DFT results

With SevenNet-l3i5 (machine-learned potential), we obtain for the (101) ThCr2Si2-type As2Rh2Sr surface (15.2 Å thin film) a surface energy σ of 0.57 J m-2.
Calculations on Ca6CuGa6PdSn4 in P-62m, No. 189 with rMS-RPBEl yield an average DOS within approximately ±0.4 eV of the Fermi level of 0.319 states/eV per atom.
Calculations on Ag substituting for Pd in TaPdCu4 in F-43m (1 in 4) with HSE06 yield an average DOS within approximately ±0.4 eV of the Fermi level of 0.332 states/eV per atom.
Calculations on a neutral silver-on-indium antisite (4-fold site) in Ag4AlIn3Sr2 in P-4m2, No. 115 (relative to the pure elements, supercell of 30 atoms) with OFR2 (remark: doubtful: it includes the strain energy of another functional's geometry) yield a formation energy of 0.61 eV.
Calculations on CMgN2 in R-3m, No. 166 with PBEsol yield an E_f of -0.66 eV atom⁻¹. Experimentally, it has a formation enthalpy of -61 kcal/mol (298 K).
With HSEsol, we obtain for a neutral germanium-site vacancy in Ge3Nb2Ti3 in P63/mcm, No. 193 (supercell of 32 atoms) an average DOS within approximately ±0.4 eV of the Fermi level of 0.513 states/eV per atom.
Calculations on the (110) AuIrTi4 surface in P4/mmm, No. 123 (6.4 Å thin film) with PBEsol yield a surface energy σ of 2.22 J m-2.
With HSE06, we obtain for O2Si in C2/c, No. 15 a theoretical widest gap in the density of states around EF of 7.611 eV and a theoretical ε(lowest unoccupied) − ε(highest occupied) of 7.611 eV. In experiments on O2Si (quartz, P3121), the band gap is 9.0 eV (approximate).
With PBEsol, we obtain for Fe4P4Ta3V in Pm, No. 6 a theoretical Eg of 0.00 eV.
With HISS, we obtain for Co6MoNi3Ti2 in R3m, No. 160 an average DOS within approximately ±0.4 eV of the Fermi level of 0.384 states/eV per atom.
With EV93, we obtain for a rhodium dopant on a nickel site in BaCo3NiO8 in R-3m, No. 166 (1 out of 4) (remark: doubtful) a theoretical ε(lowest unoccupied) − ε(highest occupied) of 0.000 eV.
Calculations on a cadmium dopant on a gallium site (site 4 of 6) in a sheet of Ga3S2Se (1 out of 18) with r2SCAN yield a substitution energy of 1.34 eV.
With mBEEF, we obtain for a neutral yttrium-site vacancy (site 3 of 3) in GaN8ScY6 in R-3m, No. 166 (relative to the pure elements, supercell of 48 atoms) (remark: doubtful: it includes the strain energy of another functional's geometry) a formation energy of 9.11 eV.
With BEEF-vdW, we obtain for the (101) CaNi5Sc4 surface in P4/mmm, No. 123 (12.4 Å thin film) a work function Φ of 3.66 eV.
With optPBE-vdW, we obtain for Mn2CoB2 in Cmmm an average DOS within approximately ±0.4 eV of the Fermi level of 0.704 states/eV per atom, a spin polarization near EF of -15.16 % and a maximum local spin moment of 2.192 Bohr magnetons.
Calculations on the (100) surface of Na2LiPSe4 in I-4 (14.2 Å film) with HSE06 yield an IP of 6.22 eV.
Calculations on the (010) Ge2NiPd surface in P21/m, No. 11 (5.3 Å thin film) with r2SCAN yield a surface energy σ of 1.30 J m-2.
With r²SCAN+D4, we obtain for a neutral gallium-on-antimony antisite in AlGa3P3Sb in Pmm2, No. 25 (supercell of 32 atoms) (remark: doubtful: the moment doesn't fit the electron count, so bands are partly filled on this k-mesh) a M_tot per cell of 0.667 Bohr magnetons and a maximum local spin moment of 0.081 Bohr magnetons.
With HSE06, we obtain for HNaS in R3m, No. 160 a theoretical widest gap in the density of states around EF of 4.437 eV and a theoretical ε(lowest unoccupied) − ε(highest occupied) of 4.437 eV.
With r2SCAN, we obtain for a neutral La vacancy (next to 8 Cu and 4 Ge) in La2Cu3Ge in Fmmm (36-atom cell, from the pure elements) a formation energy of 3.74 eV.
Calculations on AsKLi2 in Pmmn, No. 59 with LDA yield a bulk modulus K of 25 GPa.
With GAM, we obtain for Hf4OP3 in Cmmm, No. 65 an average DOS within approximately ±0.4 eV of the Fermi level of 0.504 states/eV per atom.
With rev-vdW-DF2, we obtain for the (110) NTiW surface in I41md, No. 109 (8.9 Å thin film) (remark: doubtful: it includes the strain energy of another functional's geometry) a surface energy σ of 3.26 J m-2.
With r2SCAN, we obtain for PdRh2Se4 in Fd-3m an E_f of -0.48 eV atom⁻¹.
Calculations on a neutral iridium-site vacancy in IrSiTa in Pnma, No. 62 (supercell of 24 atoms) with HSE06 yield an average DOS within approximately ±0.4 eV of the Fermi level of 0.264 states/eV per atom.
With r²SCAN+D3(BJ), we obtain for a neutral sulfur-site vacancy (site 4 of 6) in Hf3S6Te4Zr2 in P1, No. 1 (supercell of 30 atoms) an avg. 1NN radial relaxation around the defect (+ outward, − inward) of 0.339 Å and a largest displacement magnitude among host-lattice atoms of 0.374 Å.
With HSE06, we obtain for a tungsten dopant on a zirconium site in As2MgZr2 in P4/mbm, No. 127 (1 out of 12) a substitution energy of 3.63 eV.
Calculations on neutral interstitial iridium in Ge4Ir in C2/c, No. 15 (supercell of 30 atoms) with r²SCAN+SOC (remark: doubtful: the cells may differ in a second way, such as a distortion that only some of them made, so their differences needn't come from the stated change) yield an average DOS within approximately ±0.4 eV of the Fermi level of 0.221 states/eV per atom.
With HSE06, we obtain for V4AuAlB2 in Amm2 a volume of 12.4 Å³ per atom.
With HSE06, we obtain for the (010) Cs2Se surface in Fdd2, No. 43 (19.2 Å thin film) a theoretical minimum direct band gap of 2.549 eV.
With PBEsol, we obtain for La7YCo3 in P3 an a-axis length of 7.678 Å and a c lattice constant of 6.340 Å.
With HSE06, we obtain for a nickel dopant on a vanadium site in N4TiVZr2 in R3m, No. 160 (1 out of 4) (remark: doubtful: the cell isn't fully relaxed) an average DOS within approximately ±0.4 eV of the Fermi level of 0.274 states/eV per atom.